Calculated properties

crystal	case	theory	remark	result
amorphous InGaZnO4	In atom (bonded to 5 O; 2.96 Å from the defect) at an O vacancy holding two H (charge +2; as one H on metal and a hydroxyl; the missing O was bonded to 1 In, 1 Ga and 1 Zn; nearest metals Zn at 1.9 Å, Ga at 2.0 Å, In at 2.5 Å, Ga at 2.7 Å and Ga at 3.1 Å)	r2SCAN meta-GGA	such values missed their lab check, which had only other elements; a learned potential made the glass	quadrupole coupling C_Q of ¹¹⁵In 174 MHz; field-gradient asymmetry η 0.77
amorphous In-Ga-Zn oxide (In:Ga:Zn = 2:1:1)	In atom (bonded to 6 O; 3.91 Å from the defect) at an O vacancy holding one H (charge -1; as H on metal; the missing O was bonded to 2 In and 1 Ga; nearest metals In at 1.9 Å, Ga at 2.1 Å, In at 2.3 Å, Zn at 2.7 Å and Zn at 3.2 Å)	r2SCAN meta-GGA	such values missed their lab check, which had only other elements; a learned potential made the glass; it may ionize in a larger cell; metals trap two of the electrons, and in HSE06 such forms are almost never as stable as charge +1	quadrupole coupling C_Q of ¹¹⁵In -196 MHz; field-gradient asymmetry η 0.59
amorphous In-Ga oxide (In:Ga = 1:2)	In atom (with a share of the trapped electrons; neighbours O at 2.13, 2.21, 2.27 and 2.57 Å; nearest metal In at 3.15 Å; 2.41 Å from the defect) at interstitial H (charge -1; as a hydroxyl; nearest metals In at 2.4 Å, In at 2.7 Å, In at 2.7 Å, In at 2.8 Å and In at 3.0 Å)	LAK on r²SCAN geometries	such values missed their lab check, which had only other elements; a learned potential made the glass; it may ionize in a larger cell; metals trap two of the electrons, and in HSE06 such forms are almost never as stable as charge +1; includes a lasting rearrangement of the glass	quadrupole coupling C_Q of ¹¹⁵In 315 MHz; field-gradient asymmetry η 0.43
amorphous In-Ga-Zn oxide (In:Ga:Zn = 3:1:1)	In atom (bonded to 5 O; 3.10 Å from the defect) at interstitial H (charge -1; as H on metal; nearest metals In at 1.7 Å, In at 2.1 Å, In at 3.1 Å, In at 3.5 Å and Ga at 4.0 Å)	r2SCAN meta-GGA	such values missed their lab check, which had only other elements; a learned potential made the glass; usually not the lowest form at this charge; includes a lasting rearrangement of the glass	quadrupole coupling C_Q of ¹¹⁵In 270 MHz; field-gradient asymmetry η 0.48
amorphous In-Ga-Zn oxide (In:Ga:Zn = 5:1:3)	In atom (bonded to 5 O; 3.04 Å from the defect) at an O vacancy holding two H (charge +2; as one H on metal and a hydroxyl; the missing O was bonded to 3 In and 1 Zn; nearest metals In at 2.1 Å, In at 2.1 Å, In at 2.6 Å, Zn at 2.7 Å and In at 3.6 Å)	HSE06 on r²SCAN geometries	such values missed their lab check, which had only other elements; a learned potential made the glass; includes a lasting rearrangement of the glass	quadrupole coupling C_Q of ¹¹⁵In -299 MHz
amorphous In-Ga-Zn-O (In:Ga:Zn = 3:1:2)	In atom (bonded to 5 O; to 6 O without the defect; 2.56 Å from the defect) at an O vacancy (charge +2; the missing O was bonded to 2 In and 1 Ga; nearest metals Ga at 2.4 Å, In at 2.6 Å, Ga at 3.2 Å, In at 3.3 Å and Zn at 3.4 Å)	LAK on r²SCAN geometries	such values missed their lab check, which had only other elements; a learned potential made the glass; the sign means little, as η is near 1	quadrupole coupling C_Q of ¹¹⁵In 168 MHz
amorphous In-Ga-Zn-O (In:Ga:Zn = 10:1:1)	In atom (bonded to 5 O at 2.04 to 2.30 Å), sample 4, generated by quenching, no defect introduced	HSE06 on r²SCAN geometries	such values missed their lab check, which had only other elements; a learned potential made the glass	quadrupole coupling C_Q of ¹¹⁵In -361 MHz
amorphous In-Ga-Zn-O (In:Ga:Zn = 1:1:2)	In atom (bonded to 6 O at 2.09 to 2.31 Å), sample 1, generated by quenching, no defect introduced	HSE06 on r²SCAN geometries	such values missed their lab check, which had only other elements; a learned potential made the glass; the sign means little, as η is near 1	quadrupole coupling C_Q of ¹¹⁵In 234 MHz
amorphous In-Ga-Zn-O (In:Ga:Zn = 4:2:3)	In atom (bonded to 5 O; 3.22 Å from the defect) at interstitial H (charge +1; as a hydroxyl; nearest metals In at 2.6 Å, In at 2.7 Å, Zn at 2.9 Å, In at 3.2 Å and In at 3.3 Å)	HSE06 on r²SCAN geometries	such values missed their lab check, which had only other elements; a learned potential made the glass	quadrupole coupling C_Q of ¹¹⁵In 292 MHz
amorphous In-Ga oxide (In:Ga = 2:1)	In atom (bonded to 7 O; 2.68 Å from the defect) at interstitial H (charge -1; as a hydroxyl; nearest metals In at 2.4 Å, In at 2.6 Å, In at 2.7 Å, In at 2.8 Å and Ga at 3.1 Å)	LAK on r²SCAN geometries	such values missed their lab check, which had only other elements; a learned potential made the glass; metals trap two of the electrons, and in HSE06 such forms are almost never as stable as charge +1; the sign means little, as η is near 1	quadrupole coupling C_Q of ¹¹⁵In -286 MHz
amorphous In2O3	In atom (bonded to 4 O at 2.05 to 2.12 Å), sample 1, generated by quenching, no defect introduced	r²SCAN with semicore states	such values missed their lab check, which had only other elements; a learned potential made the glass	quadrupole coupling C_Q of ¹¹⁵In 207 MHz
amorphous oxide of In and Zn in the atomic ratio 5:1	In atom (bonded to 6 O; 3.69 Å from the defect) at interstitial H (charge -1; as H on metal; nearest metals In at 2.0 Å, In at 2.0 Å, In at 2.7 Å, In at 3.1 Å and In at 3.2 Å)	LAK on r²SCAN geometries	such values missed their lab check, which had only other elements; a learned potential made the glass; usually not the lowest form at this charge; includes a lasting rearrangement of the glass; the sign means little, as η is near 1	quadrupole coupling C_Q of ¹¹⁵In -119 MHz
amorphous In-Ga-Zn-O (In:Ga:Zn = 1:1:4)	In atom (bonded to 4 O; to 5 O without the defect; 2.17 Å from the defect) at an O vacancy (charge +2; the missing O was bonded to 1 In and 3 Zn; nearest metals Zn at 1.9 Å, Zn at 2.1 Å, In at 2.2 Å, Zn at 2.5 Å and Zn at 3.6 Å)	r2SCAN meta-GGA	such values missed their lab check, which had only other elements; a learned potential made the glass	quadrupole coupling C_Q of ¹¹⁵In -147 MHz; field-gradient asymmetry η 0.40
amorphous In-Ga-Zn-O (In:Ga:Zn = 2:1:3)	In atom (bonded to 5 O; 3.41 Å from the defect) at interstitial H (charge -1; as H on metal; nearest metals Ga at 1.7 Å, Zn at 2.0 Å, Zn at 2.4 Å, Zn at 2.8 Å and Zn at 3.2 Å)	HSE06 on r²SCAN geometries	such values missed their lab check, which had only other elements; a learned potential made the glass; usually not the lowest form at this charge	quadrupole coupling C_Q of ¹¹⁵In 221 MHz
amorphous In-Ga-Zn oxide (In:Ga:Zn = 4:1:1)	In atom (bonded to 5 O; 2.62 Å from the defect) at interstitial H (charge +1; as a hydroxyl; nearest metals Zn at 2.4 Å, In at 2.5 Å, In at 2.6 Å, In at 2.7 Å and In at 2.7 Å)	LAK on r²SCAN geometries	such values missed their lab check, which had only other elements; a learned potential made the glass; the sign means little, as η is near 1	quadrupole coupling C_Q of ¹¹⁵In 194 MHz
amorphous oxide of In and Zn in the atomic ratio 2:1	In atom (bonded to 6 O at 2.10 to 2.22 Å), sample 1, generated by quenching, no defect introduced	LAK on r²SCAN geometries	such values missed their lab check, which had only other elements; a learned potential made the glass	quadrupole coupling C_Q of ¹¹⁵In -105 MHz
amorphous In-Zn oxide (In:Zn = 1:1)	In atom (bonded to 5 O and 1 H; to 6 O without the defect; 2.24 Å from the defect) at an O vacancy holding two H (charge +2; as one H on metal and a hydroxyl; the missing O was bonded to 3 In and 1 Zn; nearest metals Zn at 1.9 Å, In at 2.2 Å, In at 2.2 Å, In at 2.7 Å and Zn at 3.3 Å)	LAK on r²SCAN geometries	such values missed their lab check, which had only other elements; a learned potential made the glass; the structure isn't a minimum in HSE06	quadrupole coupling C_Q of ¹¹⁵In -164 MHz
amorphous In-Ga-Zn oxide (In:Ga:Zn = 2:2:1)	In atom (bonded to 5 O at 2.00 to 2.22 Å), defect-free, quenched sample 1	HSE06 on r²SCAN geometries	such values missed their lab check, which had only other elements; a learned potential made the glass	quadrupole coupling C_Q of ¹¹⁵In 235 MHz